Computed values

ordered Sn0.5Ge0.5S0.5Se1.5 [Cm], sheet, 1 layer | rVV10 | E_f -0.12 eV per atom
Hf4Zr3C7 [Cm], silicon on the carbon site (site 4 of 7), 1 in 21 | DFT (r2SCAN) | a-axis length 5.760 Å | b-axis length 3.326 Å | c-axis length 19.12 Å | average of the 6 shortest interatomic distances from the doping site 2.511 Å | lattice volume change on a per-atom basis 2.163 %
Ag3TeSe3Br [R3m], N substituting for Se, 1 in 12 | DFT (r2SCAN) | a-axis length 8.032 Å | c-axis length 11.65 Å | average of the 4 shortest interatomic distances from the doping site 2.135 Å | lattice volume change on a per-atom basis -4.631 %
(11-20)-oriented ordered In0.4Ga0.6As0.2Sb0.8 surface [R3m], 8.8 Å film | SOGGA (remark: doubtful: it includes the strain energy of another functional's geometry) | surface energy σ 0.51 J m-2